dielectric-dependent r2SCAN hybrid on r2SCAN geometries run on cubic GaAs in No. 216, Ga-core undissociated 60° dislocation with Bi on the As site,, Burgers vector 1/2⟨110⟩, line along ⟨110⟩, glide plane (111), core structure: glide set, with a 5/7 ring and a single period, one defect per 16.0 Å of line (remark: the same calculation in r2SCAN missed its lab check in Si) finished: binding energy to the dislocation in charge state 0 (positive = attractive) = 0.82 eV
r2SCAN run on cubic SiC in No. 216, N_i at the C core of the Lomer edge dislocation, Burgers vector 1/2⟨110⟩, line along ⟨110⟩, glide plane (001), core structure: 5/7 ring, one defect per 12.3 Å of line (remark: this method missed its lab check in Si; may be much too strong, as the cell's other dislocations add to the shear; the core shifts or is rebuilt, so it depends on the defects' spacing; the crystal between the cell's cores is strongly sheared) finished: segregation energy to the dislocation with EF at VBM + 0.34 eV, sign chosen so that positive means attraction = 3.37 eV, segregation energy to the dislocation with EF at VBM + 1.66 eV, sign chosen so that positive means attraction = 3.50 eV